1. [Sn(C10H12N2O8)]²⁻ dissolved in water, roughly trigonal prismatic, singlet, ligand bound by 2 amine N and 4 carboxyl O; ligand, in any protonation state: ethylenediaminetetraacetate: B3LYP-D4/C-PCM with 12 explicit outer waters mean Sn–O_carboxyl distance 2.536 Å, average Sn–N(amino) bond distance 2.498 Å, number of solute–outer water hydrogen bonds with the solute as donor 0.00, number of H-bonds accepted from outer-shell waters 10
2. α-Al2O3 in R-3c, substitutional As impurity at the O site (AsO), spin magnetic moments of 0 and 1 μB in charge states +3 and +2, respectively, metastable in charge state +3: HSE06 (remark: it has rearranged away from the named sites; one charge is never the lowest (negative U); such values missed their lab check) emission bandwidth at 0 K for electron capture by a center of charge +3 0.76 eV, FWHM at 0 K of the luminescence from hole capture by a centre of charge +2 0.63 eV
3. single Rh adatom at a square-microfacet (A-type) step on the Au(111) surface: r2SCAN+rVV10 (remark: the adatom is metastable, as it's lower once it enters or rearranges the surface) shortest distance to an Au atom at the bottom of the step 2.63 Å, Bader atomic charge at the step foot 0.18 e, magnitude of the Hirshfeld-partitioned spin moment at the step foot 0.98 μB
4. Si(100)-2×1 fully terminated by H–Si–Si–H dimers, reaction Si-H* + Cu(hfac)(vtms) → Si-Cu(vtms)* + Hhfac (ligand exchange on a hydrogen-ended surface; vtms = vinyltrimethylsilane), lateral cell size 1.18 nm²: RPBE//r2SCAN+rVV10 (remark: not checked against measurements) effective barrier with desorption included (largest climb from any state to a later one along the reaction path) 1.92 eV
5. HfO2(-111) (monoclinic, hydroxylated, 2.3 terminal OH + 2.3 bridging OH + 2.3 H2O per nm²), C atom (in C4H10AlO; bonded to 3 H and C; one of 2 alike) of the adsorbed product of the step O-H* + AlMe2(OiPr) → O-AlMe(OiPr)* + CH4, adsorbed at a surface density of 0.76 × 10¹⁴ per cm²: PBEsol ΔSCF on r2SCAN+rVV10 geometries (remark: its lab check passed, but had no case like this; the product may have lower forms) C 1s binding energy (referenced to the vacuum level of the adsorbate-free surface, calibrated to one measured line) 289.62 eV
6. Ga vacancy near the interface of an Al2SiO5 layer on a GaN(0001) substrate, interface 1: Ga-polar GaN(0001) against Al2SiO5, site 6.1 Å into GaN with 4 N neighbours: HISS (remark: one site in one model; the defect moves or rebonds away from this site; not converged with the cell's size; the same calculation in HSE06 missed its lab check) effective correlation energy U_eff at charge state +3 0.84 eV
7. initially bare ZrN(100), after adsorbing 4.8 H per nm², 0.84 nm² cell: r2SCAN+rVV10 (remark: a rebuilt layer, which a real surface needn't reach) mean Bader charge of added H bonded to 2 Zr -0.56 e, average H–Zr bond length of added H bonded to 2 Zr 2.121 Å
8. cleavage of the Si–O bond by HF in water for the SiF3-OSiH3 cluster model of SiO2, no further explicit solvent waters, etchant at 1 M, associative pathway: LC-ωPBE-D3(BJ)/SMD//B3LYP-D4 (remark: this method missed its lab check) ΔG of the reactant complex vs. separated reactants (25 °C) 17.2 kJ/mol, ΔG at 25 °C from the separated reactants to the first transition state (Si–F bond formation with hydrogen transfer) 102.2 kJ/mol, G(adduct intermediate) − G(separated reactants) at 25 °C 20.0 kJ/mol, relative Gibbs energy of the post-reaction complex (25 °C, separated reactants as zero) 22.6 kJ/mol
9. a shorted capacitor of polar (Pca21) Hf0.5Zr0.5O2 (001) between Si-ended CoSi2(001) electrodes, 8 cation planes thick, ordered alloy, fluorite-type CoSi2 strained to fit the film, abrupt single-domain model, polarization counted from cubic fluorite, with 1/2 F added for each outermost cation at its top interface, polarized toward the top interface: RPBE on r2SCAN+rVV10 geometries (remark: not checked against measurements; the electrode is strained by up to 5.1%; includes any change in the interface's reconstruction) energy change from the stoichiometric interface (relative to F2 at 0 K, uncorrected) -2.84 eV per F added
10. gaseous SH(NEt2), name: (diethylamido)hydridosulfur: binary-encounter-Bethe (BEB) theory on G0W0 levels//ωB97X-D3(BJ) (remark: not checked against measurements) kiz (Maxwellian, Te = 2 eV) 5.2e-16 m³/s, kiz (Maxwellian, Te = 3 eV) 4e-15 m³/s, kiz (Maxwellian, Te = 5 eV) 2.5e-14 m³/s, kiz (Maxwellian, Te = 10 eV) 1.3e-13 m³/s
11. m-O2Zr, Zr interstitial (Zr(i)), spin magnetic moments of 0 and 1 μB in charge states +4 and +3, respectively: HISS (remark: an unsure charge correction; such values missed their lab check) emission bandwidth at 0 K for electron capture by a center of charge +4 0.55 eV
12. amorphous Ga-Zn oxide (Ga:Zn = 1:5), O atom (bonded to 1 Ga and 2 Zn; 3.72 Å from the defect) at an O vacancy (charge +2; the missing O was bonded to 1 Ga and 3 Zn; nearest metals Zn at 2.0 Å, Zn at 2.4 Å, Zn at 2.6 Å, Ga at 2.6 Å and Zn at 3.0 Å): r²SCAN (remark: such values missed their lab check; a learned potential made the glass) ¹⁷O quadrupolar coupling constant C_Q 3.56 MHz, asymmetry ηQ of the quadrupole coupling tensor 0.40
13. β-Si3N4(0001) with 6.0 F and 6.0 NH per nm², etch step (*N)2(*NH)SiF + HCl(g) → (*N)(*NH)SiClF + *NH (HCl breaking the Si-N back bond (to *N)), 1.50 nm² cell: r2SCAN+rVV10 (remark: one edge is a state of the slab's back; the saddle covers only a later part of the step) calculated band gap of the thin slab at the transition state, including surface states 4.58 eV
14. Zn at the coincidence interface of Mo(110) with β-Si3N4(0001), most stable site, one solute atom per 1.05 nm², matched at 15:2 surface cells, rotated by 19.5°, Si3N4 strained by 3.6% and 1.5%: r²SCAN (remark: an idealized interface, with no sites tried inside the Si3N4) nearest Si neighbor distance of the Zn solute 2.40 Å, nearest Mo neighbor distance of the Zn solute 2.63 Å, nearest N neighbor distance of the Zn solute 3.09 Å, net Bader charge of the Zn solute -0.28 e, atomic volume of the Zn solute (Voronoi) 15.6 Å^3
15. polar orthorhombic (Pca21) HfO2 with Ba on 3.12% of the cation sites and Mo on 3.12% of the cation sites, stress-free, one quasi-random Hf30BaMoO64 cell, uniform polarization reversal with the polar and spacer layers swapping roles: LDA (remark: not checked against measurements) total energy change on polarization reversal with the dopant configuration frozen 0.4 meV per formula unit, spontaneous polarization Ps (half the switched charge along c) 56.2 μC cm⁻²
16. a-InGaO (In:Ga = 1:1), In atom (bonded to 5 O at 2.03 to 2.32 Å) (the higher in coupling of 2 such), undefected host, quenched structure no. 7: r²SCAN (remark: such values missed their lab check, which had only other elements; a learned potential made the glass) nuclear quadrupole interaction constant C_Q(¹¹⁵In) 166 MHz, asymmetry ηQ of the quadrupole coupling tensor 0.23
17. C-type La2O3, Cu interstitial (Cu(i)): HSE06 (remark: a lower state may be missing; the carriers may be the host's own; less sure for a partly filled d or f shell; r2SCAN misplaces the host's 4f levels; the host's gap may be too narrow; this method missed its lab check) ε(3+/2+) − Ev 0.49 eV, Ec − ε(3+/2+) 4.45 eV, ε(2+/1+) − Ev 1.17 eV, Ec − ε(2+/1+) 3.78 eV, ε(1+/1-) − Ev 4.30 eV, Ec − ε(1+/1-) 0.64 eV
18. zinc selenide ZnSe, substitutional Cu impurity at the Zn site (CuZn), spin magnetic moments of 1 and 0 μB in charge states 0 and -1, respectively: HSE06 ε(0/1-) − Ev 0.64 eV, Ec − ε(0/1-) 1.78 eV; vs expt.: ZnSe (F-43m): defect level above the valence band 650 meV (for Cu, acceptor), defect level below the conduction band 1.98 eV (single crystal, for Cu, acceptor, Cu on Zn site, singly negative to neutral)
19. a-GaZnO (Ga:Zn = 1:2), O atom (bonded to 1 Ga and 3 Zn; 3.41 Å from the defect) at an O vacancy holding one H (charge +1; as H on metal; the missing O was bonded to 1 Ga and 3 Zn; nearest metals Ga at 1.8 Å, Zn at 2.3 Å, Zn at 2.4 Å, Zn at 2.5 Å and Zn at 3.6 Å): HSE06 on r2SCAN geometries (remark: such values missed their lab check; a learned potential made the glass; the sign means little, as η is near 1) ¹⁷O quadrupolar coupling constant C_Q 3.14 MHz
20. heavily nitrogen-doped ZnTe (F-43m, 1.1×10²¹ dopant atoms/cm³ on 6.25% of the tellurium sites), periodic doping, neutral charge state, lattice vectors held at pristine r2SCAN+rVV10 values, SOC off: TASK on r2SCAN geometries (remark: not checked against measurements) free-hole count per dopant 1
21. (Hf, C)-codoped zb-Al0.75Sc0.25N (Hf on 2.08% of cation sites, C on 2.08% of anion sites), unstressed, disorder represented by a single Al35Sc12HfCN47 quasirandom cell: HSE06 on r2SCAN+rVV10 geometries (remark: not checked against measurements) energy difference from the wurtzite phase, E − E_wurtzite 110.5 meV per formula unit
22. amorphous InGaZnO4 with a surface OH density of 6.9 nm⁻², loss peak (mostly the O-H stretch of OH bonded to Ga and Mo) in the infrared difference spectrum (after less before, reacting groups only, field normal to the surface, 20 cm-1 line width) of the step O-H* + O-MoO2Cl* → (O)2MoO2* + HCl (earlier: MoO2Cl2 binds at O-H and loses Cl as HCl), A_cell = 1.2 nm²: r2SCAN+rVV10 (remark: such values missed their lab check in r2SCAN+rVV10; one small patch, and a learned potential made the glass; the product may have lower forms) ω_harm 3806 1/cm
23. adsorbed Ga monomer on ML 1T-ZrS2: transition-state theory on rev-vdW-DF2 with r2SCAN+rVV10's prefactor (remark: the same calculation in r2SCAN+rVV10 missed its lab check on barriers; only a scale, as the barrier is under 3 kT) site-to-site jump frequency per path along the easiest direction at 250 °C 1e+11 s⁻¹, site-to-site jump frequency per path along the easiest direction at 400 °C 1.9e+11 s⁻¹
24. H3O⁺-mediated hydrolysis of the Si-H bond of the Si(GeH3)3-H cluster (model for SiGe) in water, 3 more waters included explicitly, 1 mol dm⁻³ etchant, proceeds directly with no adduct: r2SCAN-D4/SMD//B3LYP-D4 (remark: this method missed its lab check; the change with temperature is unreliable; probably too high, as the hydronium must stay beside the bond) common logarithm of the transition-state theory (TST) rate per bond per second in 1 molar etchant at 80 °C -8.0, common logarithm of the transition-state theory (TST) rate per bond per second in 1 molar etchant at 160 °C -5.8
25. ZrSi2 in Cmcm, Mo on Si's site, the lowest of the inequivalent sites, rich limits set by the pure elements or spontaneous vacancies, ignoring other compounds: PBEsol on r2SCAN geometries (remark: not checked against measurements) solution energy of Mo under Zr-rich conditions, relative to bulk Mo 0.93 eV, solution energy of Mo under Si-rich conditions, relative to bulk Mo 2.07 eV
26. interstitial H in a non-crystalline In-Ga-Zn mixed oxide (In:Ga:Zn = 1:3:2 by moles of metal): r2SCAN + transition-state theory (remark: a learned potential made the glass; the activation energy is too high, to judge by measurements) σEa of the defect diffusion coefficient over samples, charge +1, 100 to 400 °C 0.16 eV
27. the gas-phase dissociative electron attachment e⁻ + ScH(iPr)2 → ScH(iPr)⁻ + iPr: B2GP-PLYP-D3(BJ)//ωB97X-D3(BJ) (remark: not checked against measurements) thermochemical threshold Eth(0 K) 2.17 eV
28. LaCl3(10-10) slab, reaction La(THF)* + THF(g) → La(THF)2* at a top La atom (originally bonded to 8 Cl), A = 1.96 nm² per surface cell: ωB97M-V//r2SCAN+rVV10 (remark: not checked against measurements; a state may be metastable) reaction energy of the ligand's uptake -0.62 eV
29. amorphous In-Ga-Zn-O (In:Ga:Zn = 3:1:1), O atom (bonded to 2 In and 1 Ga at 1.91 to 2.13 Å), undefected host, quenched structure no. 5: HSE06 on r2SCAN geometries (remark: such values missed their lab check; a learned potential made the glass) ¹⁷O quadrupolar coupling constant C_Q 5.83 MHz
30. Si dangling bond back-bonded to three Si atoms near the Al2O3/Si(001) interface, 0.5 Å into the Si from interface 2, the lower (001) face of Si against Al2O3, total charge 0, reaction: Si-H + H2O → Si-OH + H2: r2SCAN + transition-state theory with a kT/h prefactor (remark: one path at one site in one model; the reactants have a lower arrangement; not checked against measurements) log10 kf (kf in s⁻¹, ZPE-corrected) at 125 °C -7.3, log10 kf (kf in s⁻¹, ZPE-corrected) at 400 °C 1.2
31. N on O's site with added H near the interface of amorphous SiO2 on amorphous InGaZnO4 (model 2), 1.5 Å into the a-InGaZnO4 from interface 1: TASK (remark: one site in one model; the glass itself may hold the carrier; the passivant doesn't stay bonded at the defect; includes a wider rearrangement of the stack; an unsure charge correction; the same calculation in HSE06 missed its lab check) thermodynamic transition level ε(+5/0) relative to the valence band maximum of amorphous InGaZnO4 0.61 eV
32. single interstitial Co atom in a-TeO2, charge state 0, averaged over cells: DD-PBE0 on r2SCAN geometries (remark: not checked against measurements; a learned potential made the glass) activation barrier for moving 10 Å from the ground-state site 2.16 eV